Q: What does TASK give for GaSe₂ (P1, triclinic) (+2.4% uniaxial strain along [100]) (remark: doubtful)?
A: The directionally averaged hole effective mass (harmonic mean) is 1.083 m_0.

Q: What does GGA-PBEsol give for hafnium germanate (HfGeO₄) (P4̄m2, tetragonal) (remark: doubtful)?
A: The directionally averaged hole effective mass (harmonic mean) is 1.562 m_0.

Task: estimate the r2SCAN meta-GGA result for ZnAl2SnN4 (Cm).
Answer: directionally averaged hole effective mass (harmonic mean) 0.618 m_0 and total energy minus that of the Pm configuration in which 46% of pairs are unlike -24.43 meV atom⁻¹

Q: What does r2SCAN meta-GGA give for MgZn5Se6 (R3)?
A: The directionally averaged hole effective mass (harmonic mean) is 0.392 m_0.

Task: estimate the r2SCAN meta-GGA result for ZnLiNaTe₂ (P3m1, trigonal) (+1.5% biaxial strain in the (0001) plane).
Answer: directionally averaged hole effective mass (harmonic mean) 0.453 m_0, energy difference ΔE with respect to the unstrained lattice 2.491 meV atom⁻¹ and mean in-plane stress σ∥ (positive = tensile) 1.018 GPa

Task: estimate the rVV10 result for C₃H₅N₉ (P1̄, triclinic) (-1.5% biaxial strain in the (001) plane) (remark: doubtful).
Answer: directionally averaged hole effective mass (harmonic mean) 5.438 m_0

Task: estimate the HLE17 result for Zn₃SeTe₂ (C222, orthorhombic) (-1.5% biaxial strain in the (001) plane).
Answer: directionally averaged hole effective mass (harmonic mean) 0.466 m_0

Q: What does r2SCAN meta-GGA give for TaRb₂SBr₅ (I4mm, tetragonal) (remark: doubtful)?
A: The directionally averaged hole effective mass (harmonic mean) is 1.302 m_0.

Q: What does GGA-PBEsol give for Lu3CuO6 (P-1) (-1.5% uniaxial strain along [010]) (remark: doubtful: the gap is so narrow that the bands may be inverted)?
A: The directionally averaged hole effective mass (harmonic mean) is 1.207 m_0.

Task: estimate the TASK result for Bi₂Sb₄O₈BrCl (I4/mmm, tetragonal) (on the lattice of In2Sb4O8BrCl).
Answer: directionally averaged hole effective mass (harmonic mean) 0.630 m_0

Q: What does r2SCAN meta-GGA give for Mo₂TiHfO₁₀ (P1̄, triclinic) (+2.4% uniaxial strain along [001]) (remark: doubtful)?
A: The directionally averaged hole effective mass (harmonic mean) is 6.961 m_0.

Q: What does DFT-LDA give for CdB2O4 (I4/m) (-3.6% uniaxial strain along [001])?
A: The directionally averaged hole effective mass (harmonic mean) is 1.415 m_0, the energy difference ΔE with respect to the unstrained lattice is 17.14 meV atom⁻¹ and the uniaxial stress σ (positive in tension) is -16.22 GPa.

Task: estimate the GGA-PBEsol result for AgBaAsS₄ (I4̄, tetragonal) (remark: doubtful: it relaxed to a cell whose proportions differ from the given one's by over 8%).
Answer: directionally averaged hole effective mass (harmonic mean) 1.270 m_0

Task: estimate the GGA-PBEsol result for Ag3GeF7 (R3m) (remark: doubtful).
Answer: directionally averaged hole effective mass (harmonic mean) 4.050 m_0

Task: estimate the GGA-PBEsol result for ZnAu₂SiSe₄ (Pmn2₁, orthorhombic) (-1% uniaxial strain along [001]) (remark: doubtful).
Answer: directionally averaged hole effective mass (harmonic mean) 0.592 m_0

Q: What does r2SCAN meta-GGA give for ZrBaN₂ (I4̄2d, tetragonal)?
A: The directionally averaged hole effective mass (harmonic mean) is 0.889 m_0, the shear modulus (VRH average) is 29.88 GPa, the VRH Young's modulus is 80.33 GPa, the elastic tensor component C11 is 180.4 GPa and the elastic tensor component C12 is 64.24 GPa.